Ga(010) on AlN(10−10) (wurtzite structure) | r²SCAN+rVV10 (remark: this method failed its lab check) | work of separation W_sep 1.86 J m⁻² | work of adhesion (capped at twice the metal surface energy) 1.86 J m⁻² | Young–Dupré contact angle 66 °
Ca (001)/Sc2O3 (110) | r²SCAN+rVV10 with HSE06 band edges | Schottky barrier height for electrons 0.97 eV
PbSe (110) with a Tm2O3 (110) overlayer | r²SCAN+rVV10 | work of separation W_sep 0.77 J m⁻² | shortest nearest-neighbour distance across the interface 2.27 Å | interfacial dipole -1.03 eV
Cu2ZnGeSe4 (101) with a Ta3AlC2 (0001) overlayer | r²SCAN+rVV10 | shortest nearest-neighbour distance across the interface 2.55 Å | interfacial dipole 0.32 eV
crystalline Al3Tc on amorphous ZrO2 with 2 O/nm² between them | r²SCAN (remark: a learned potential made the glass; this method failed its lab check) | WF_eff 3.738 eV
a-Si0.8Sr0.2O1.8/GaN interface | r²SCAN with hybrid band edges (remark: a learned potential made the glass; this method failed a lab check: barrier for electrons) | conduction-band offset ΔEc (Si0.8Sr0.2O1.8 minus GaN) 3.203 eV
Co (0001)/KBr (001) | r²SCAN+rVV10 | metal–substrate distance 2.90 Å
Pt3Sn (111)/Zr-terminated SrZrO3 (010) | r²SCAN+rVV10 (remark: this method failed a lab check: a work of adhesion's change between two substrates) | work of separation W_sep 1.18 J m⁻² | work of adhesion (capped at twice the metal surface energy) 1.18 J m⁻² | Young–Dupré contact angle 108 °
LaC2 on InAs(110) | r²SCAN with HSE06 band edges (remark: this method failed its lab check) | Schottky barrier height for electrons -0.72 eV | Schottky barrier height for holes 0.97 eV
Ca2Si (001)/MnS (100) interface | r²SCAN+rVV10 with HSE06 band edges | VBO (Ca2Si − MnS) 1.88 eV | CBO (Ca2Si − MnS) -0.27 eV
Ni2Ga3 on c-BN(001) | r²SCAN | specific interfacial energy 4.52 J m⁻²
GaP (001) with a TaPd3 overlayer | r²SCAN with HSE06 band edges (remark: this method failed its lab check) | Schottky barrier height for electrons 1.14 eV | Schottky barrier height for holes 1.09 eV
KHoS2 (10-14) contacted by Co2MnSn (100) | r²SCAN+rVV10 with HSE06 band edges (remark: this method failed a lab check: a barrier's change between two metals on one substrate; 4f levels left out) | Schottky barrier height for electrons 0.72 eV | Schottky barrier height for holes 2.46 eV
CuAlS2 (110)/SrSiO3 (11-1) interface | r²SCAN+rVV10 with HSE06 band edges | VBO (CuAlS2 − SrSiO3) 2.14 eV | CBO (CuAlS2 − SrSiO3) -1.18 eV
ScGa on GaAs(110) | r²SCAN with HSE06 band edges (remark: this method failed its lab check) | Schottky barrier height for electrons 0.40 eV | Schottky barrier height for holes 0.83 eV
Bi12SiO20 (110) with a Ti5Si3 (10-10) overlayer | r²SCAN+rVV10 (remark: this method failed a lab check: work of separation) | work of separation W_sep 3.91 J m⁻²
P-6m2 WN(0001) on Pnma YScO3(110) | r²SCAN+rVV10 (remark: this method failed a lab check: work of separation) | work of separation W_sep 2.57 J m⁻²
ThSe2 (101) with a Te (10-10) overlayer | r²SCAN+rVV10 | work of separation W_sep 0.33 J m⁻² | shortest nearest-neighbour distance across the interface 3.17 Å | interfacial dipole -0.55 eV
CaCN2 (01-12) with a MgTe2O5 (001) overlayer | r²SCAN+rVV10 | work of separation W_sep 0.26 J m⁻² | shortest nearest-neighbour distance across the interface 2.62 Å | interfacial dipole -0.11 eV
AgGaSe2 (101) with a Sc2C (0001) overlayer | r²SCAN+rVV10 | shortest nearest-neighbour distance across the interface 2.66 Å | interfacial dipole -0.43 eV
Ga2AsP (001) with a Ni5Ga3 overlayer | r²SCAN | specific interfacial energy 0.53 J m⁻²
BaCO3 (001)/ZnO (10-10) interface | r²SCAN+rVV10 with HSE06 band edges | VBO (BaCO3 − ZnO) -1.70 eV | CBO (BaCO3 − ZnO) 2.04 eV
4H-SiC (0001) with a TiP overlayer | r²SCAN | specific interfacial energy 2.25 J m⁻²
I4/mmm Ba2SnO4(001) on 6H SiC(10-10) | r²SCAN+rVV10 | work of separation W_sep 1.10 J m⁻² | shortest nearest-neighbour distance across the interface 1.64 Å | interfacial dipole -3.45 eV